First-principles data

non-crystalline InGaZnO4 formed by cooling at 3 kelvin per picosecond, Zn atom (bonded to 5 O at 1.89 to 2.33 Å), defect-free, quenched sample 1
functional: r2SCAN with semicore states
remark: such values missed their lab check; a learned potential made the glass; the sign means little, as η is near 1
quadrupole coupling C_Q of ⁶⁷Zn: -27.3 MHz